| Compound | Symmetry | System | Theory | Remark | First plasmon energy Ep (best-conducting or mean polarisation) [eV] |
|---|---|---|---|---|---|
| PdPtZn6 | P4/mmm | - | r2SCAN, for the best-conducting or the mean polarisation | - | 14.88 |
| BaBi3Po6 | R-3m | - | r2SCAN+rVV10, for the best-conducting or the mean polarisation | above a zero of ε1 at 0.37 eV that is too damped to count | 13.15 |
| Li2SnBi | P4/mmm | - | r2SCAN+rVV10, for the best-conducting or the mean polarisation | - | 12.97 |
| ScBr2 | P-3m1 | wavelength: 633, thickness: 10 | r2SCAN+rVV10, for the best-conducting or the mean polarisation | - | 2.01 |
| Zr3Te2 | I4/mmm | - | r2SCAN+rVV10, for the best-conducting or the mean polarisation | above a zero of ε1 at 0.73 eV that is too damped to count | 17.49 |
| niobium tin carbide MAX phase | - | - | r2SCAN, for the best-conducting or the mean polarisation | - | 18.49 |
| MgNiGa5 | P4/mmm | - | r2SCAN, for the best-conducting or the mean polarisation | - | 14.29 |
| ZrRuRhCu | F-43m | wavelength: 633, thickness: 10 | r2SCAN, for the best-conducting or the mean polarisation | - | 13.63 |
| BaPb2Sb | P4/mmm | - | r2SCAN+rVV10, for the best-conducting or the mean polarisation | - | 12.16 |
| scandium monotelluride | P6_3/mmc | wavelength: 800, thickness: 10 | r2SCAN, for the best-conducting or the mean polarisation | - | 2.06 |
| MgPtSn | R-3m | wavelength: 633, thickness: 10 | r2SCAN, for the best-conducting or the mean polarisation | above a zero of ε1 at 2.91 eV that is too damped to count | 14.67 |
| B19 MoPt | - | - | r2SCAN, for the best-conducting or the mean polarisation | - | 12.81 |
| Zn2F5 | Cmmm | - | r2SCAN+rVV10, for the best-conducting or the mean polarisation | - | 3.08 |
| ZrNb3Al2C2 | P3m1 | wavelength: 450, thickness: 10 | PBEsol, for the best-conducting or the mean polarisation | - | 19.48 |
| PbBiTe4 | P2/m | - | r2SCAN+rVV10, for the best-conducting or the mean polarisation | above a zero of ε1 at 5.65 eV that is too damped to count | 15.72 |
| CaZrS2 | R-3m | - | r2SCAN, for the best-conducting or the mean polarisation | above a zero of ε1 at 2.90 eV that is too damped to count | 12.47 |
| TlPbTe2F2 | P2_1/m | - | r2SCAN+rVV10, for the best-conducting or the mean polarisation | - | 2.84 |
| LiAcSb2Se | P4/nmm | - | r2SCAN+rVV10, for the best-conducting or the mean polarisation | above a zero of ε1 at 2.99 eV that is too damped to count | 12.63 |
| PtInGa | F-43m | - | r2SCAN, for the best-conducting or the mean polarisation | above a zero of ε1 at 2.69 eV that is too damped to count | 13.79 |
| Mg2AlSi3 | P4/mmm | - | r2SCAN, for the best-conducting or the mean polarisation | - | 16.55 |
| Mg5InGa | Ima2 | - | r2SCAN, for the best-conducting or the mean polarisation | above a zero of ε1 at 0.96 eV that is too damped to count | 11.96 |
| LuSe2S | Cmcm | wavelength: 633, thickness: 10 | r2SCAN, for the best-conducting or the mean polarisation | - | 3.63 |
| ThB6 | Pm-3m | - | r2SCAN, for the best-conducting or the mean polarisation | above a zero of ε1 at 2.08 eV that is too damped to count | 10.83 |
| CaSn2 | Cmcm | - | r2SCAN, for the best-conducting or the mean polarisation | - | 13.19 |